Simulation summary

HSE06//r2SCAN+rVV10 run on (0001) surface of β-Si3N4 bearing 6.0 OH and 6.0 NH per nm², after 0.7 OH per nm² were replaced by F, 1.50 nm² supercell (remark: the starting surface has a lower form) finished: shift of the vacuum level from the unmodified surface, relative to the potential deep in the slab = -0.04 eV
RPBE//r2SCAN+rVV10 run on amorphous HfO2 surface with an initial OH density of 6.7 nm⁻², after uptake of 0.8 HCl nm⁻², 1.20 nm² supercell (remark: a rebuilt layer, which a real surface needn't reach; one patch of a glass that a learned potential made) finished: shift of the vacuum level from the unmodified surface, relative to the potential deep in the slab = 0.29 eV
rev-vdW-DF2//r2SCAN+rVV10 run on AlN(10-10), with one OH on each top Al and one H on each top N, after adsorbing 4.3 HCl per nm², 0.93 nm² supercell (remark: a rebuilt layer, which a real surface needn't reach; the starting surface has a lower form) finished: shift of the vacuum level from the unmodified surface, relative to the potential deep in the slab = 1.62 eV
rev-vdW-DF2//r2SCAN+rVV10 run on initially clean Si(100)-p(2×2) with buckled dimers after adsorption of 13.5 H atoms per nm², 1.18 nm² supercell (remark: a rebuilt layer, which a real surface needn't reach; r2SCAN+rVV10 missed its lab check on level shifts) finished: shift of the vacuum level from the unmodified surface, relative to the potential deep in the slab = -0.28 eV